Simulation summary

DFT (PBEsol) gives Bi1 Mn1 O5 V1 in P1, No. 1 a largest local magnetic moment (spin contribution) of 3.976 Bohr magnetons.
r2SCAN+D3(BJ) gives a neutral vacant N site (VN) in C3 N1 in Cmmm, No. 65 (calculated in a cell of 32 atoms) (remark: doubtful: differences from other cells or methods may come from unequal k-meshes, smearings or other settings) a largest local magnetic moment (spin contribution) of 2.902 Bohr magnetons.
r2SCAN+D3(BJ) gives VBr2I in Cmcm a largest local magnetic moment (spin contribution) of 1.953 Bohr magnetons.
hybrid DFT (HSE06) predicts that the (010) face of Co1 S4 Zr2 in Cm, No. 8 (t_film = 3.6 Å) has a largest local magnetic moment (spin contribution) of 1.698 Bohr magnetons.
DFT (PBEsol) predicts that F11 Hf2 Na1 V1 in C2/m, No. 12 has a largest local magnetic moment (spin contribution) of 2.336 Bohr magnetons.
DFT (r2SCAN) predicts that a neutral vacant F site (VF) in Al1 F1 O4 Se1 in P-1, No. 2 (calculated in a cell of 28 atoms) (remark: doubtful: the cell, or its vacuum, may be too small for this result) has a largest local magnetic moment (spin contribution) of 0.298 Bohr magnetons.
N12-SX gives the (001) face of As1 Nd1 O4 in I41/a, No. 88 (t_film = 5.7 Å) a largest local magnetic moment (spin contribution) of 2.850 Bohr magnetons.
rev-vdW-DF2 predicts that the (110) face of Co1 Ge1 Mn1 Ti1 in F-43m, No. 216 (t_film = 4.1 Å) (remark: doubtful) has a largest local magnetic moment (spin contribution) of 2.030 Bohr magnetons.
LDA+U predicts that Cu1 F4 Pb1 in C2/m, No. 12 has a largest local magnetic moment (spin contribution) of 0.730 Bohr magnetons.
HISS predicts that Cr2 Nb1 Se6 in C2/m, No. 12 has a largest local magnetic moment (spin contribution) of 3.123 Bohr magnetons.
DFT (PBEsol) gives a two-dimensional crystal of Cr1 O5 P1 a largest local magnetic moment (spin contribution) of 0.783 Bohr magnetons.
mTASK predicts that a neutral As vacancy (site 1 of 3) in GaAl5P3As3 in Pm (24-atom cell) has a largest local magnetic moment (spin contribution) of 0.120 Bohr magnetons.
DFT (r2SCAN) predicts that the (110) face of Br4 Cl2 Re1 Tl2 in C2/m, No. 12 (t_film = 5.7 Å) (remark: not the ground state) has a largest local magnetic moment (spin contribution) of 2.043 Bohr magnetons.
DFT (r2SCAN) gives the (100) face of Ag2 F8 Rh1 in C2/m, No. 12 (t_film = 9.6 Å) a largest local magnetic moment (spin contribution) of 0.956 Bohr magnetons.
HISS gives Bi4 Ce1 La1 Li6 in C2/m, No. 12 a largest local magnetic moment (spin contribution) of 1.008 Bohr magnetons.
vdW-DF2 gives Mn1 Pt1 Se4 in C2/m, No. 12 (remark: not the ground state; doubtful: the moment doesn't fit the electron count, so bands are partly filled on this k-mesh) a largest local magnetic moment (spin contribution) of 3.040 Bohr magnetons.
DFT (r2SCAN) gives O8 Ti1 V1 W2 in Pmm2, No. 25 a largest local magnetic moment (spin contribution) of 1.896 Bohr magnetons.
vdW-DF2 predicts that the (100) face of Ni5 O8 in C2/m, No. 12 (t_film = 4.5 Å) (remark: not the ground state) has a largest local magnetic moment (spin contribution) of 1.358 Bohr magnetons.
rVV10 predicts that a two-dimensional crystal of Er1 I1 Se1 in Pmmn, No. 59 (1L) (remark: not the ground state) has a largest local magnetic moment (spin contribution) of 2.778 Bohr magnetons, a near-Fermi-level density of states (DOS, window half-width ≈ 0.2 eV) of 1.352 states/eV per atom and an electron spin polarization in an energy window around EF of -88.21 %.
r2SCANh gives Br1 Eu2 H3 in P-3m1, No. 164 a largest local magnetic moment (spin contribution) of 6.602 Bohr magnetons.
DFT (r2SCAN) gives the (11-20) face of O7 P1 V3 in R3m, No. 160 (t_film = 8.0 Å) a largest local magnetic moment (spin contribution) of 1.648 Bohr magnetons.
r2SCAN-L predicts that TiIrCoSi in F-43m (remark: not the ground state) has a largest local magnetic moment (spin contribution) of 1.526 Bohr magnetons.
DFT (r2SCAN) predicts that Nb substituting for Sn in Sr2SnF8 in C2/m (1 in 4) (remark: doubtful: two programs disagree under PBEsol) has a largest local magnetic moment (spin contribution) of 0.556 Bohr magnetons.
DFT (PBEsol) gives the (11-20) face of Ba1 Co2 F6 in P-31m, No. 162 (t_film = 10.6 Å) a largest local magnetic moment (spin contribution) of 2.584 Bohr magnetons.
DFT-LDA predicts that P substituting for B in Mg3BN3 in P4/mmm (1 in 8) has a largest local magnetic moment (spin contribution) of 0.000 Bohr magnetons.
DFT (r2SCAN) gives neutral vanadium on the Li site in Li1 N2 V1 in I-42d, No. 122 (calculated in a cell of 40 atoms) (remark: doubtful) a largest local magnetic moment (spin contribution) of 1.504 Bohr magnetons.
EV93 gives Sr2MnSi2O7 melilite a largest local magnetic moment (spin contribution) of 4.444 Bohr magnetons.
vdW-DF-C09 gives Sr4HfCoO8 in Cmmm a largest local magnetic moment (spin contribution) of 0.727 Bohr magnetons.
DFT (PBEsol) predicts that the (11-20) face of H6 Mn1 Na1 Rb2 in P-3m1, No. 164 (t_film = 11.9 Å) (remark: doubtful: two programs disagree under PBEsol) has a largest local magnetic moment (spin contribution) of 1.810 Bohr magnetons.
DFT (PBEsol) gives the (100) surface of MnNbO4 in I-4m2 (5.8 Å film) (remark: doubtful) a largest local magnetic moment (spin contribution) of 3.885 Bohr magnetons.
DFT (PBEsol) predicts that the (100) face of Cu1 Gd1 O3 in Pnma, No. 62 (t_film = 12.5 Å) has a largest local magnetic moment (spin contribution) of 6.869 Bohr magnetons.
DFT (r2SCAN) gives a Ti atom occupying a Cu lattice site (TiCu) in 3R-LaCuO2 (substituted fraction x = 1/8) (remark: doubtful: differences from other cells or methods may come from unequal k-meshes, smearings or other settings) a largest local magnetic moment (spin contribution) of 1.223 Bohr magnetons.